Simulation summary

RuAl (CsCl prototype), Σ3 (111)[1-10] symmetric tilt grain boundary, Cl on Ru site, one solute atom per 0.62 nm² by r2SCAN (remark: not checked against measurements) => segregation energy from a substitutional site in bulk RuAl (negative if bound) (most stable site) -0.89 eV